r2SCAN gives Sr3IO6 (space group R-3) a formation energy relative to the convex hull of 96 meV atom⁻¹, a cohesive energy of 4.48 eV atom⁻¹, a mass per unit volume of 4.82 g/cm3 and a formation energy with SOC of -2.108 eV atom⁻¹.
r2SCAN predicts that Ac1 Co1 H1 P1 (space group P4/nmm) has a N(E_F) with SOC of 0.44 per eV per atom.
r2SCAN predicts that Au9 Sr1 Zn2 (space group I41/amd) has an average interband dielectric loss factor ε″ over the 800–2500 nm band of 51.
r2SCAN predicts that Ga1 Sn6 Sr2 (space group Amm2) has a Ga 4s electron count per atom (filled states) of 1.2, an occupied Ga 4s band center relative to the Fermi level of -7.30 eV, a Ga 4p electron count per atom (filled states) of 2.4, an occupied Ga 4p band center relative to the Fermi level of -4.19 eV, a Sn 5s electron count per atom (filled states) of 1.5 and an occupied Sn 5s band center relative to the Fermi level of -7.17 eV.
r2SCAN+rVV10 predicts that Br8 In2 Pb3 (space group C2/m) has a VB1–VB2 splitting of 0.38 eV.
r2SCAN gives Co2 Sb1 Sc1 (space group Fm-3m) a Sc-3d N(E_F) per eV per Sc atom of 0.24, a Co-3d N(E_F) per eV per Co atom of 0.10, a Sb-5s N(E_F) per eV per Sb atom of 0.006 and a Sb-5p N(E_F) per eV per Sb atom of 0.076.
r2SCAN gives Cd1 K2 Np1 O6 (space group Fm-3m) a site-resolved magnetic moment (Cd) of 0.05 μ_B, a site-resolved magnetic moment (Np) of 0.08 μ_B and a site-resolved magnetic moment (O) of 0.13 μ_B.
r2SCAN gives Ca1 O11 P4 (space group Cmce) a volume per atom of 15.4 Å³ per atom.